Computed values

Compound; Space group; Method; Remark; K_0 [GPa]
RuCo2Rh3Al6; Pmm2, no. 25; MACE-MPA-0 (machine-learned potential); -; 197
CdZn3Se2Te2; P3m1; Stillinger-Weber (force field); -; 66
Sc3GeN; P4/mbm, no. 127; PET-MAD-S 1.6 (machine-learned potential); -; 114
Mg2CoCu3O6; Pm, no. 6; PET-OMat-S (machine-learned potential); -; 84
RuAgF6; P-31c; DFT (r2SCAN); -; 17
ScPd2Cu; I4/mmm, no. 139; MACE-MPA-0 (machine-learned potential); -; 129
HfNi6Zn; P-6m2, no. 187; MACE-MPA-0 (machine-learned potential); -; 167
LiZn3Sc8Ni4; I4/mmm, no. 139; PET-OMat-S (machine-learned potential); -; 76
BaPtZn; P63/mmc, no. 194; PET-OMat-S (machine-learned potential); -; 50
CdPbS2; C2/m, no. 12; PET-OMat-S (machine-learned potential); -; 58
La6GeTe5; C2/m, no. 12; DFT (PBEsol); -; 60
HfZrN2; C2/m; SevenNet-0 (machine-learned potential); -; 258
Sr2NiCu3Si2; P3m1; DFT (PBEsol); -; 74
MgCdHg4S6; Cm; DFT (r2SCAN); -; 59
CaMg2Tl4Al2; C2/m, no. 12; MACE-MPA-0 (machine-learned potential); -; 32
Pd2Ni; C2/m; DFT (PBEsol); -; 204
Ir8Cu2Al5Ga; Amm2, no. 38; PET-OMAD-S (machine-learned potential); -; 228
InGaSTe; P-3m1, no. 164; MACE-MPA-0+D3(BJ) (machine-learned potential); -; 21
Zr3Ga3Al; C2/m, no. 12; PET-MAD-S 1.6 (machine-learned potential); -; 111
Ti4TlIn3Sn4; Cm, no. 8; PET-OMat-S (machine-learned potential); -; 77
CsCaHF2; P4/mmm, no. 123; DFT (LDA); -; 49
Al2CO; I-42d, no. 122; SevenNet-l3i5+D3(BJ) (machine-learned potential); -; 178
Sc2PtSn; P21/m; PET-MAD-S 1.6 (machine-learned potential); -; 90
Ti2NbCu12; I4/m, no. 87; PET-OMat-S (machine-learned potential); -; 139
SrPdNiAl5; Imm2, no. 44; DFT (PBEsol); -; 84
ordered Cs0.8K0.2Au; P4/mmm, no. 123; DFT (PBEsol); -; 16
Fe2IrAl3; P4/mmm; DFT (PBEsol); -; 208
BaAgBiS3; P21/m, no. 11; PET-OMAD-S+D3(BJ) (machine-learned potential); -; 51
Cs4RhO4; I4/m; MACE-MPA-0 (machine-learned potential); not the ground state; 24
Mg2PtS4; Imma, no. 74; MACE-MPA-0 (machine-learned potential); -; 64
In3Al3GaP2As5; Cm, no. 8; DFT (PBEsol); -; 67
Li3Hg2In3S8; P-4; SevenNet-0 (machine-learned potential); -; 36